Simulation summary

compound & symmetry & case & theory & remark & result \\
\hline
Cd$_{2}$Cs$_{2}$SSe$_{2}$ & C2/m & - & HSE06 hybrid DFT & without LO-TO splitting & maximum zone-center phonon frequency (no LO-TO splitting) 328 cm-1 \\
CuMgZr & P4/nmm & - & AM05 & - & density of states within about 0.2 eV of the Fermi energy 0.451 states/eV per atom \\
AlGaP$_{2}$ & P-4m2 & biaxial ε$_{∥}$ = -2.4%, (110) plane & r2SCAN meta-GGA & - & lowest optical-branch frequency at the BZ center (negative for an imaginary mode) 105.3 cm-1; orientation-averaged phonon thermal conductivity at 300 K 48.82 W/mK; κ$_{L}$ perpendicular to c at 300 K 55.43 W/mK; c-axis component of the lattice thermal conductivity tensor at 300 K 35.59 W/mK; lattice thermal conductivity (κ$_{xx}$ + κ$_{yy}$ + κ$_{zz}$)/3 at 300 K with one isotope per element 50.31 W/mK \\
SiV$_{2}$ & I4/mcm & - & r2SCAN meta-GGA & - & formation energy per atom -0.47 eV per atom \\